HSE06+D3(BJ) predicts that C6H4ClNO2 (P1, no. 1) (under 4 GPa) has a lowest zone-center optical phonon frequency (negative if imaginary) of 85.54 cm^-1.
r2SCAN+D3(BJ) gives ordered SbGaS0.5Se2.5 (Cm, no. 8) (uniaxially strained by -1.5% along [001]) a volume per atom of 24.1 Å³ per atom.
PET-OMat-S (machine-learned potential) predicts that Co4Cr3Sn2 (P-3m1, no. 164) (remark: not the ground state) has a volume per atom of 13.5 Å³ per atom.
HSE06 gives ordered Mg0.25Hg0.25Cd0.5Te (R3m, no. 160) a theoretical minimum direct band gap of 1.113 eV and a directional harmonic mean hole mass ⟨1/m_h*⟩⁻¹ of 0.205 m_0.
rev-vdW-DF2 gives Pb2Li2STeF2 (P4mm) a m_e* of 0.30 m_0.
HSE06+D3 gives C4H5BrN2O (P-1, no. 2) a theoretical minimum direct band gap of 5.236 eV.
r2SCAN-L gives AlPd2Y (P6_3/mmc, no. 194) ((0001) biaxial strain, ε = -1%) a volume per atom of 18.7 Å³ per atom.
HSE06 predicts that In4AlP3As2 (I-4m2) (on the lattice of In4AlP3Sb2) has a theoretical energy band gap of 0.81 eV.
HSE06 gives CsHgN3O6 (R3, no. 146) (remark: doubtful: two programs disagree under PBEsol) a theoretical energy band gap of 2.52 eV.
r²SCAN predicts that FeIrLaSn2 (I-4m2, no. 119) (remark: not the ground state) has a magnetic moment per atom of 0.53 μB/atom.
r²SCAN predicts that MgScAg2 (P4/mmm) has a formation energy from the elements of -0.25 eV atom⁻¹.
optB88-vdW gives HfWZr2Si4 (Pmm2) (remark: doubtful: it includes the strain energy of another functional's geometry) a formation energy from the elements of -0.26 eV atom⁻¹.
r²SCAN predicts that GePt2Si2 (P6_3/mmc, no. 194) has a formation energy from the elements of -0.51 eV atom⁻¹.
WC predicts that Ti3Ru (Fm-3m) (remark: doubtful: it includes the strain energy of another functional's geometry) has a ΔE relative to Immm of 120.6 meV per atom.
PBEsol predicts that CoGeTi (P6_3mc, no. 186) (remark: without LO-TO splitting) has a highest-frequency Γ mode without LO–TO splitting of 285 cm^-1.
B3LYP gives cesium hexafluoroplatinate(IV) (Cs2PtF6) (P-3m1, no. 164) (applied [1-100]–[11-20] shear of +0.75%) a theoretical minimum direct band gap of 5.062 eV.